Calculated properties

HSE06 predicts that ScLuGd2O6 (space group P2_1/c, #14) (remark: doubtful: it includes the strain energy of another functional's geometry) has an E_mix (ref. GdScO3 and GdLuO3, both Pnma) of 6.260 meV atom⁻¹.